DFT results

r2SCAN gives KLi2Sb (R3m) a density of 2.382 g/cm³, a mean distance to the nearest neighbour of 2.875 Å, a lattice constant a of 4.793 Å, a lattice constant c of 18.37 Å and a mean distance from the Sb site to its 6 nearest neighbours of 2.798 Å.
r2SCAN gives KSbTe2 (R-3m) a density of 4.816 g/cm³, a mean distance to the nearest neighbour of 3.212 Å, a lattice constant a of 4.478 Å, a lattice constant c of 24.78 Å and a mean distance from the K site to its 6 nearest neighbours of 3.537 Å.